Simulation summary

Zr<sub>2</sub>S (P6<sub>3</sub>/mmc); HSE12; lowest optical phonon frequency at Γ (imaginary shown as negative) 92.11 cm^-1
Pb<sub>3</sub>SeTe<sub>2</sub> (Immm); rev-vdW-DF2; lowest optical phonon frequency at Γ (imaginary shown as negative) -37.62 cm^-1
Mg<sub>2</sub>GeSiSb<sub>4</sub> (I-4); PBEsol; lowest optical phonon frequency at Γ (imaginary shown as negative) 40.10 cm^-1
ScPt<sub>2</sub>Pb (Fm-3m); LDA; lowest optical phonon frequency at Γ (imaginary shown as negative) 52.33 cm^-1
Cu3Au-type Pt<sub>3</sub>Sn; PBEsol; lowest optical phonon frequency at Γ (imaginary shown as negative) 90.86 cm^-1
Mg<sub>3</sub>CdSe<sub>4</sub> (P-4m2); HSE06; lowest optical phonon frequency at Γ (imaginary shown as negative) 48.85 cm^-1
AgBiO<sub>2</sub> (C2/m); PBEsol; lowest optical phonon frequency at Γ (imaginary shown as negative) 43.54 cm^-1; ⟨ε<sub>∞</sub>⟩ 6.461; mean long-wavelength refractive index 2.542
1T-hafnium(IV) selenide; rev-vdW-DF2; lowest optical phonon frequency at Γ (imaginary shown as negative) 93.14 cm^-1; isotropic average of the lattice thermal conductivity tensor at 300 K 7.654 W/(m·K); κ<sub>lat</sub> ⊥ c at 300 K 10.37 W/(m·K); c-axis lattice thermal conductivity at 300 K 2.224 W/(m·K); directionally averaged lattice thermal conductivity at 300 K without isotope scattering 7.734 W/(m·K)
CrB-type YGe, [010]–[100] shear strain: +2.4%; LDA; lowest optical phonon frequency at Γ (imaginary shown as negative) 109.1 cm^-1
BaCaH<sub>2</sub>O<sub>2</sub>At<sub>2</sub> (Cm); HSE06; lowest optical phonon frequency at Γ (imaginary shown as negative) 28.24 cm^-1
D022 TaNi<sub>3</sub>, biaxial ε<sub>∥</sub> = -2.4%, (001) plane; PBEsol; lowest optical phonon frequency at Γ (imaginary shown as negative) 158.8 cm^-1
W<sub>3</sub>Fe<sub>5</sub> (P4/mmm), at 3 GPa; EAM (force field); lowest optical phonon frequency at Γ (imaginary shown as negative) 77.64 cm^-1
indium orthophosphate (I-4); r2SCAN; lowest optical phonon frequency at Γ (imaginary shown as negative) 100.7 cm^-1
Ca<sub>2</sub>Cu<sub>4</sub>Te<sub>3</sub>Se (Cm), at 3 GPa; PBEsol; lowest optical phonon frequency at Γ (imaginary shown as negative) 39.04 cm^-1
MoFe3Si2 (P4/mmm), +0.8% uniaxial strain along [001]; PBEsol; lowest optical phonon frequency at Γ (imaginary shown as negative) 142.5 cm^-1
alpha-dilithium oxide, [001] axis strained uniaxially by +3%; PET-OMAD-S (machine-learned potential); lowest optical phonon frequency at Γ (imaginary shown as negative) 420.4 cm^-1
Cs2ZrCl6 (P-3m1), +1.5% uniaxial strain along [1-100]; HSE12+SOC; lowest optical phonon frequency at Γ (imaginary shown as negative) 34.84 cm^-1
Zn3Y (Pm-3m); HSE12; lowest optical phonon frequency at Γ (imaginary shown as negative) 66.88 cm^-1
Hg<sub>2</sub>Zn<sub>3</sub>SSe<sub>4</sub> (R3m); PBEsol; lowest optical phonon frequency at Γ (imaginary shown as negative) 20.77 cm^-1; isotropic average of the lattice thermal conductivity tensor at 300 K 1.993 W/(m·K); κ<sub>lat</sub> ⊥ c at 300 K 2.536 W/(m·K); directionally averaged lattice thermal conductivity at 300 K without isotope scattering 2.027 W/(m·K)
Mg<sub>2</sub>CdHgZn<sub>2</sub>Te<sub>6</sub> (P2), biaxial ε<sub>∥</sub> = -2.4%, (001) plane; PET-OMat-S (machine-learned potential); lowest optical phonon frequency at Γ (imaginary shown as negative) 13.76 cm^-1
SrZn<sub>4</sub>Si<sub>3</sub> (P4/mmm); PET-OMat-S (machine-learned potential); lowest optical phonon frequency at Γ (imaginary shown as negative) 55.46 cm^-1
InAlS<sub>3</sub> (Cmc2<sub>1</sub>); rVV10; lowest optical phonon frequency at Γ (imaginary shown as negative) 41.88 cm^-1
AgSb<sub>3</sub>O<sub>6</sub> (P2/m); LDA; lowest optical phonon frequency at Γ (imaginary shown as negative) -227.9 cm^-1
HfPt<sub>8</sub> (I4/mmm); SevenNet-0 (machine-learned potential); lowest optical phonon frequency at Γ (imaginary shown as negative) 38.33 cm^-1